Simulation summary

Al1 Au1 Ni2 in P4/mmm, #123 was studied in DFT (r2SCAN), where its mean Bader basin volume (Ni) equals 14.1 Å³, its mean Bader basin volume (Au) equals 17.5 Å³ and its mean Bader basin volume (Al) equals 5.5 Å³.